Simulation summary

| formula | system | functional | remark | result |
|---|---|---|---|---|
| chlorine diffusion along the Σ11 (113)[1-10] symmetric tilt grain boundary in face-centered cubic copper | - | GGA-PBEsol | the same calculation in r2SCAN missed its lab check | migration barrier of the pair of substitutional Cl and a vacancy on Cu sites (along [1-10]) 0.97 eV; migration barrier of the pair of substitutional Cl and a vacancy on Cu sites (along [33-2]) 1.27 eV; migration barrier of the Cl interstitial or interstitialcy (along [1-10]) 0.55 eV; migration barrier of the Cl interstitial or interstitialcy (along [33-2]) 1.11 eV |
| Cl diffusion along the coincidence interface of Cu(001) with TiN(001) | matched at 13:9 surface cells, rotated by 33.7°, TiN strained by 1.5% and 1.5% | RPBE | the same calculation in r2SCAN missed its lab check; an idealized interface | migration barrier of the pair of substitutional Cl and a vacancy on Cu sites (along [110]) 0.64 eV; migration barrier of the pair of substitutional Cl and a vacancy on Cu sites (along [-110]) 0.64 eV |
| Cl diffusion along the coincidence interface of Cu(111) with Ta-terminated rock-salt TaN(111) | matched at 13:9 surface cells, rotated by 13.9°, TaN strained by -2.3% and -2.3% | RPBE | the same calculation in r2SCAN missed its lab check; an idealized interface | migration barrier of the pair of substitutional Cl and a vacancy on Cu sites (along [-101]) 1.40 eV; migration barrier of the pair of substitutional Cl and a vacancy on Cu sites (along [1-21]) 1.40 eV |
| Cl diffusion along the coincidence interface of Cu(111) with Ta-terminated trigonal Ta2N(0001) | matched at 13:9 surface cells, rotated by 13.9°, Ta2N strained by -1.2% and -1.2% | RPBE | the same calculation in r2SCAN missed its lab check; an idealized interface | migration barrier of the pair of substitutional Cl and a vacancy on Cu sites (along [-101]) 1.44 eV; migration barrier of the pair of substitutional Cl and a vacancy on Cu sites (along [1-21]) 1.44 eV |